First-principles data

formula	case	functional	result
calcium and zirconium co-doped GaN, hexagonal BN-like polymorph with planarity enforced, 16.7% and 16.7% of cation sites respectively	εxx = εyy = -2% referred to the wurtzite phase's (0001) plane, one SQS realization, Ga₃₂Ca₈Zr₈N₄₈	r²SCAN+rVV10	effective coordination number of Ga 3.2; mean bond length of Ga 1.862 Å; effective coordination number of Ca 4.0; mean bond length of Ca 2.242 Å; effective coordination number of Zr 4.2; mean bond length of Zr 2.070 Å
sphalerite-structure GaN:(Be,Ti) with 12.5 at.% Be and 12.5 at.% Ti relative to all cations	relaxed lattice parameters and positions (zero stress), one Ga₃₆Be₆Ti₆N₄₈ SQS, no configurational averaging	r²SCAN+rVV10	effective coordination number of Ga 4.0; mean bond length of Ga 1.941 Å; effective coordination number of Ti 4.0; mean bond length of Ti 1.918 Å; effective coordination number of Be 3.9; mean bond length of Be 1.809 Å